ωB97M-V/SMD//B3LYP-D4 gives aqueous Ge-H hydrolysis of the SiGe model cluster Ge(SiH3)(OH)2-H by H2O (neat H₂O, associative path, 3 added explicit H₂O) (remark: this method missed its lab check; in ωB97M-V/SMD it lies below a neighboring minimum, so is no barrier from that side) a Gibbs energy of the first transition state relative to the separated reactants (Ge-O forms and 2 H transfers, 25 °C) of 95.4 kJ/mol.
ωB97M-V//ωB97X-D3(BJ) gives the gas-phase dissociation AlMe(NMe3) → AlMe + NMe3 (remark: not checked against measurements) a bond dissociation energy at 0 K of 0.52 eV.
detailed balance with unit sticking on r2SCAN+rVV10//rev-vdW-DF2 predicts that SiI4 adsorbed on Si-terminated t-WSi2(112) (remark: the same calculation in rev-vdW-DF2 missed its lab check on binding energies; a pose with a barely broken bond is lower; some starts fell apart, so it may be short-lived) has a log10 of the desorption rate constant in s⁻¹ (200 °C) of 9.2, a log10 of the desorption rate constant in s⁻¹ (300 °C) of 10.5 and a log10 of the desorption rate constant in s⁻¹ (400 °C) of 11.4.
rev-vdW-DF2 predicts that CH3C(O)CHC(CH2)O on the (321) surface of molybdenum has a shortest bond from adsorbate C to surface Mo of 2.26 Å, a shortest bond from adsorbate O to surface Mo of 2.06 Å, a longest C-C bond length within the adsorbate of 1.51 Å and a longest C-O bond length within the adsorbate of 1.42 Å.
r2SCAN with a full core hole predicts that an O atom (neighbours Zn at 2.01 Å (which has 4 O), In at 2.12 Å (5 O), In at 2.24 Å (5 O)) in amorphous In-Zn oxide (In:Zn = 1:1) (defect-free, quenched sample 1, 1 eV broadening, energy scale calibrated to ZnO's measured peak) (remark: not checked against measurements; a learned potential made the glass) has a peak cross-section of the O K-edge absorption (1st of 2 peaks) of 1.04 Mb and a peak cross-section of the O K-edge absorption (2nd of 2 peaks) of 0.62 Mb.
r2SCAN-D4/SMD//B3LYP-D4 with no outer waters gives the aqueous conversion of [Ni(OH)2(H2O)4]⁺ (octahedral, doublet) to [NiO(H2O)5]⁺ (octahedral, quartet) (atom balance closed with H2O(liq)) (remark: not checked against measurements) a standard Gibbs energy change at 25 °C of 48.2 kJ/mol.
scalar-relativistic r2SCAN gives the copper–hafnium neutral-atom pair in isolation (spin-polarized (unrestricted), lowest state found) an expectation value of S² (1.4 Å apart) of 3.79, an expectation value of S² (1.5 Å apart) of 3.76, an expectation value of S² (1.6 Å apart) of 3.76, an expectation value of S² (1.8 Å apart) of 3.77, an expectation value of S² (2 Å apart) of 1.50 and an expectation value of S² (2.2 Å apart) of 1.48.
r2SCAN gives Al at an interstitial site in anatase TiO2 (space group I41/amd) (lowest-energy state along the hop path) (remark: not checked against measurements) a lowest principal value of the elastic dipole (positive if it expands the crystal) (charge +3, Fermi level at the valence band top) of 10.7 eV, a middle principal value of the elastic dipole (positive if it expands the crystal) (charge +3, Fermi level at the valence band top) of 14.9 eV and a highest principal value of the elastic dipole (positive if it expands the crystal) (charge +3, Fermi level at the valence band top) of 16.4 eV.
PBEsol Born charges gives the cell's unreacted Si-H bonds (6, held in place) around the step Si-H* + HfBr4 → Si-HfBr3* + HBr on hydrogen-terminated silicon (100)-(2×1) with one hydrogen atom at each end of every dimer (in-plane cell area of 1.2 nm²) (remark: not checked against measurements; the product may have lower forms; rough, from few k-points) a summed infrared intensity of their stretches (after the step, field normal to the surface) of 42 km/mol.
PBEsol on r2SCAN+rVV10 geometries predicts that a free-standing (011) film of 8 cation layers cut from polar orthorhombic (Pca21) ZrO2 (polar axis c, with 3 × (O replaced by NH) on each face per 38 Å² cell) (remark: not checked against measurements) has an energy of the crystal that it was cut from relative to the bulk monoclinic (P21/c) phase of 52.3 meV per cation.
rev-vdW-DF2 gives Hf(cyclo[CCHCHCHCH]) adsorbed on Hf/N-terminated HfN(100) (remark: the program warned about an electronic state) a shortest bond from adsorbate Hf to surface N of 2.11 Å, a shortest bond from adsorbate Hf to surface Hf of 3.11 Å, a shortest bond from adsorbate C to surface Hf of 2.28 Å, a longest Hf-C bond length within the adsorbate of 2.60 Å and a longest C-C bond length within the adsorbate of 1.45 Å.
ωB97M(2)//PBE0-D3(BJ) predicts that gaseous NbBr2 has an energy of the broken-symmetry doublet relative to the quartet of 59.1 kJ/mol.
r2SCAN with HSE06 band edges + a polaron self-interaction correction gives Na at the Si position in N2 O1 Si2 (space group Cmc21) (remark: an unsure finite-size correction) a zero phonon line (electron capture at charge -2) of 3.08 eV, a relaxation energy (electron capture at charge -2) of 0.98 eV, a mean phonon energy (electron capture at charge -2) of 99 meV, a lower bound on the Huang Rhys factor (electron capture at charge -2) of 9.9, a classical barrier to nonradiative capture (electron capture at charge -2) of 1.13 eV and an emission width at 300 K (electron capture at charge -2) of 0.75 eV.
LAK on r2SCAN geometries predicts that a Ga atom (bonded to 4 O; 3.10 Å from the defect) at an O vacancy holding two H (charge 0; as two H on metals; the missing O was bonded to 2 Ga and 1 Zn; nearest metals Zn at 1.9 Å, Ga at 1.9 Å, Ga at 2.1 Å, Ga at 3.0 Å and Ga at 3.1 Å) in amorphous multicomponent oxide with In, Ga and Zn cations in a mole ratio of 1:1:4 (remark: such values missed their lab check; a learned potential made the glass; includes a lasting rearrangement of the glass; the sign means little, as η is near 1) has a quadrupole coupling C_Q of ⁷¹Ga of -6.1 MHz.
RPBE//rev-vdW-DF2 predicts that NH adlayer on Si-terminated TiSi2 (C54) (111) (in-plane cell area 1.36 nm²) (remark: not checked against measurements; the surface itself rearranges) has a mean formation energy per adsorbate (2.2 per nm², against NH3(g) and H2(g)) of -0.05 eV, a mean formation energy per adsorbate (4.4 per nm², against NH3(g) and H2(g)) of 0.02 eV, a mean formation energy per adsorbate (11.0 per nm², against NH3(g) and H2(g)) of 0.03 eV, a mean formation energy per adsorbate (13.2 per nm², against NH3(g) and H2(g)) of 0.03 eV, a mean formation energy per adsorbate (15.4 per nm², against NH3(g) and H2(g)) of 0.07 eV and a mean formation energy per adsorbate (16.1 per nm², against NH3(g) and H2(g)) of 0.08 eV.
B2GP-PLYP-D3(BJ)//ωB97X-D3(BJ) predicts that the gas-phase dissociation C6H5Br → C6H4Br (SMILES Brc1[c]cccc1) + H (parent molecule: bromobenzene) (remark: not checked against measurements) has a bond dissociation energy at 0 K of 4.84 eV.
HSE06 + a hydrogenic model with r2SCAN's band mass gives Sn on Al's site in zinc-blende AlP (space group F-43m) (remark: this method missed its lab check) a transition level above valence band (+1/0) of 2.23 eV and a transition level below conduction band (+1/0) of 0.05 eV.
RPBE gives C1 Si1 (space group F-43m) (tensile axis ∥ [111], all other σij = 0) (remark: the same calculation in r2SCAN missed its lab check) an ideal tensile strength (first peak of the true stress) of 43.0 GPa.
ωB97M-V//ωB97X-D3(BJ) gives gaseous AsEt⁺ (cation of: ethylarsenic) a ground-state spin multiplicity of 2.
binary-encounter-Bethe (BEB) theory on Hartree-Fock orbitals with an ωB97M-V threshold gives gaseous AlH2(NMe3) (name: dihydrido(trimethylamine)aluminium) (remark: not checked against measurements) a total electron-impact ionization cross section at 8 eV of 0.875 Å², a total electron-impact ionization cross section at 10 eV of 1.57 Å², a total electron-impact ionization cross section at 12 eV of 2.39 Å², a total electron-impact ionization cross section at 15 eV of 3.78 Å², a total electron-impact ionization cross section at 20 eV of 6.75 Å² and a total electron-impact ionization cross section at 30 eV of 11.0 Å².
rev-vdW-DF2//r2SCAN+rVV10 gives the ligand transfer O* + SO2Cl2 → O-SO2Cl* + Cl*, which hands Cl to a top Si atom (originally bonded to 4 O) on amorphous SiO2 with 1.4 free OH per nm² (1.45 nm² cell) (remark: not checked against measurements; one patch of a glass that a learned potential made; the site is in a strained three-membered ring; the surface is metastable, as it has a lower form) an activation barrier (from the adsorbed state) of 2.04 eV, a transition-state energy (relative to the separated reactants) of 1.51 eV, a reverse barrier of 2.66 eV and an overall barrier (largest rise from any state to a later one) of 2.04 eV.
HSE06 gives interstitial oxygen near the interface between amorphous Al2O3 and the underlying amorphous InGa3Zn2O8 (1.6 Å inside a-InGa3Zn2O8 from interface 2, coordinated by 1 O (q = +2) or by 2 Ga and 1 Zn (q = -2), EF = EV of a-InGa3Zn2O8, O2 molecule reference) (remark: one site in one model; not checked against measurements) a formation energy (charge +1) of -0.81 eV and a formation energy (charge 0) of 0.75 eV.
r2SCAN gives an extra F atom in amorphous MoN (in one cell, at the highest saddle of the easiest endless path, with nearby atoms Mo 2.11, Mo 2.17, Mo 2.23, N 2.25 Å away) (remark: a learned potential made the glass) a Bader charge of F of -0.77 e, a rough partial volume of F of 5.9 Å³ and a largest displacement of a host atom (one of Mo) of 0.99 Å.
r2SCAN gives fluorine interstitial (F_i) in amorphous In2O3 (fluoride-type F with two In nearest neighbors (2.15, 2.19 Å), defect in the -1 state) (remark: a learned potential made the glass) a highest harmonic wavenumber of the defect's atoms, with the host held of 364 cm-1 and a Bader charge of that F of -0.80 e.